Simulation summary

B1 CdSe was studied in PBE+D3 (remark: doubtful), where its density of states within about 0.2 eV of the Fermi energy equals 0.179 states/eV per atom. Ta3Mo5 (space group Pmmm) (+3% biaxial strain in the (010) plane, other dimensions held) was studied in BLYP, where its density of states within about 0.2 eV of the Fermi energy equals 0.611 states/eV per atom. Within PBE+rVV10L, MnFe (space group P4/mmm) (remark: doubtful) is found to have a density of states within about 0.2 eV of the Fermi energy of 1.551 states/eV per atom, a mean Fermi speed of 3.185 10⁵ m/s, an orientationally averaged unscreened plasma frequency of 6.898 eV, an ab-plane unscreened plasma frequency of 6.893 eV, a free-carrier plasma energy in the c direction of 6.908 eV and an orientation-averaged ρλ product of 4.341 10⁻¹⁶ Ω m². Within DFT (PBEsol), Au1 Mn1 Rh1 Sn1 (space group F4̄3m) (at a pressure of 15 GPa) is found to have a density of states within about 0.2 eV of the Fermi energy of 0.569 states/eV per atom, a mean Fermi speed of 5.295 10⁵ m/s, a spin polarization near the Fermi level of -25.19 % and a maximum atom-resolved spin moment of 3.587 μ_B. C40 TaSi₂ (under uniaxial strain of +3% in the [11̄00] direction, other dimensions fixed) was studied in DFT (PBE), where its density of states within about 0.2 eV of the Fermi energy equals 0.344 states/eV per atom. Within DFT (PBE), C5 Mo2 Ta1 W2 (space group P3m1) is found to have a density of states within about 0.2 eV of the Fermi energy of 0.287 states/eV per atom. Within DFT (PBE), ordered Zr₀.₂Ti₀.₈N (space group R3̄m) (biaxially strained by +0.8% in the (101̄0) plane) is found to have a density of states within about 0.2 eV of the Fermi energy of 0.433 states/eV per atom, an E(ε) − E(0) of 2.074 meV per atom and a mean in-plane stress σ∥ (positive = tensile) of 4.211 GPa. Within r2SCAN meta-GGA, Ge2 Pt2 Th1 (space group I4/mmm) is found to have a density of states within about 0.2 eV of the Fermi energy of 0.437 states/eV per atom. face-centered cubic Sb was studied in DFT (PBEsol), where its density of states within about 0.2 eV of the Fermi energy equals 0.690 states/eV per atom. Within DFT (PBEsol), Al1 Co2 Si2 (space group P3̄m1) is found to have a density of states within about 0.2 eV of the Fermi energy of 0.303 states/eV per atom. ordered WGe₀.₅Si₁.₅ (space group Cm) (biaxially strained by -3.6% in the (001) plane) was studied in AM05, where its density of states within about 0.2 eV of the Fermi energy equals 0.135 states/eV per atom. Within DFT (PBE), Hf2 N4 Ru1 Zr1 (space group Pmmm) is found to have a density of states within about 0.2 eV of the Fermi energy of 0.347 states/eV per atom. Within DFT (PBE), Au1 Cd4 Rh1 (space group I422) is found to have a density of states within about 0.2 eV of the Fermi energy of 0.216 states/eV per atom. Within DFT (PBEsol), Au1 In2 Ni1 Pd2 (space group P3m1) (cell parameters taken from NiAuCu₂In₂) is found to have a density of states within about 0.2 eV of the Fermi energy of 0.407 states/eV per atom. anti-CdI2-type Ti2O (space group P-3m1) (+0.5% biaxial strain in the (0001) plane) was studied in rev-vdW-DF2, where its density of states within about 0.2 eV of the Fermi energy equals 0.368 states/eV per atom. Within DFT-LDA, Ge2 Mg1 Sb4 Sn1 (space group Cm) (under uniaxial strain of +3% in the [010] direction, other dimensions fixed) is found to have a density of states within about 0.2 eV of the Fermi energy of 0.409 states/eV per atom and a stress along the uniaxial loading direction (positive for tension) of 2.750 GPa.